At the RPBE//rev-vdW-DF2 level, the reaction AlH(iPr-amd)* → AlH* + iPr-amd* on Al/Cu-terminated θ-CuAl2(101) (iPr-amd: N,N'-diisopropylacetamidinate) (remark: this method puts whole depositions too far uphill) shows a reaction energy for separately adsorbed reactants and products of 0.95 eV.
At the r²SCAN molecular dynamics level, a recoiling O atom in InGaZnO4 (layered, Ga/Zn-ordered structure, axes b < a < c, bonded to 2 Ga and 2 Zn, 182-atom cell at 0 K, kicked along [1 -0.3 -0.75], 42° from pointing at a bonded neighbour, on a line that passes 0.3 Å from the O atom 2.6 Å ahead, one trajectory after a recoil of 24.8 eV) (remark: may be off, as a trajectory didn't conserve energy well) shows a recoil atom displacement after 2.6 fs of 0.45 Å, a recoil atom displacement after 3.91 fs of 0.66 Å, a recoil atom displacement after 5.93 fs of 0.97 Å, a recoil atom displacement after 8.1 fs of 1.26 Å, a recoil atom displacement after 12.36 fs of 1.75 Å and a recoil atom displacement after 18.45 fs of 2.21 Å.
According to rev-vdW-DF2, an ordered monolayer of the aminosilane C22H49NSi (O-H* + R-SiMe2(NMe2) → O-SiMe2R* + HNMe2, R = octadecyl) on α-quartz SiO2(10-10) with 7.6 vicinal silanols per nm² (2.55 molecules per nm², 2 per cell) (remark: this kind of calculation missed its lab check) has a film thickness from the topmost atom of the uncoated substrate to the topmost atom of the monolayer, ignoring hydrogen of 13.4 Å.
According to transition-state theory with Eckart tunneling on PW6B95-D3(BJ)//ωB97X-D3(BJ), the gas-phase reaction HfCl4 + Si(OH)3(Si(OH)3) → Hf(Si(OH)3)Cl3 + SiCl(OH)3 (second reactant: a molecular model of an oxygen vacancy, which is an Si-Si bond; surface modeled: silica) (remark: not checked against measurements; the pair has a much lower bound form, so the molecule may stay on the site instead; another of the model's groups binds in the highest saddle, which may lie too low; a lower saddle may exist; the pair may be trapped as a complex) has a log₁₀ of the rate coefficient in cm³ molecule⁻¹ s⁻¹ at 100 °C in the high-pressure limit of -22.8, a log₁₀ of the rate coefficient in cm³ molecule⁻¹ s⁻¹ at 200 °C in the high-pressure limit of -21.4, a log₁₀ of the rate coefficient in cm³ molecule⁻¹ s⁻¹ at 300 °C in the high-pressure limit of -20.4 and a log₁₀ of the rate coefficient in cm³ molecule⁻¹ s⁻¹ at 400 °C in the high-pressure limit of -19.7.